With harmonic transition-state theory on rev-vdW-DF2, we obtain for the reaction CH3C(C)CHC(C)CH* + O* → CH3C(C)CHC(C)C* + OH* on Ru(0001) (remark: this method missed its lab check on barriers) a lg(kf/s⁻¹) at 200 °C, site-normalised, unit coverages of -3.8, a lg(kf/s⁻¹) at 300 °C, site-normalised, unit coverages of -0.8, a lg(kf/s⁻¹) at 400 °C, site-normalised, unit coverages of 1.3 and a common logarithm of the rate constant of the back reaction in s⁻¹ per site, at 300 °C and unit coverages of 5.0. With harmonic transition-state theory on RPBE//rev-vdW-DF2, we obtain for the reaction Al(CH3)3* + MoO2Cl2* → Al(CH3)3Cl* + MoO2Cl* on Mo(110) (remark: only an estimate, as no saddle converged) a lg(kf/s⁻¹) at 200 °C, site-normalised, unit coverages of 2.6, a lg(kf/s⁻¹) at 300 °C, site-normalised, unit coverages of 4.4 and a lg(kf/s⁻¹) at 400 °C, site-normalised, unit coverages of 5.7.